Calculated properties

Crystal  Case  Method  Remark  Barrier to jump into a neighbouring W vacancy [eV]
antimony in place of an tungsten atom in amorphous WSi2  mean over sites  RPBE on r²SCAN geometries  not checked against measurements; a learned potential made the glass; sites were chosen for an easy hop of the host's atom  0.85